* a (001) superlattice of rutile TiO2 and SnO2, 1 and 3 cation planes in turn, stress-free: r2SCAN+rVV10 (remark: not checked against measurements) total energy referenced to 0.25 rutile-phase TiO2 plus 0.75 rutile-phase SnO2 67.0 meV per formula unit
* rutile-structured TiO2 with Ti-site Sn substitution (6 in 8 f.u.), single quasi-random supercell, zero stress: LDA (remark: not checked against measurements) total energy referenced to 0.25 rutile-phase TiO2 plus 0.75 rutile-phase SnO2 82.3 meV per formula unit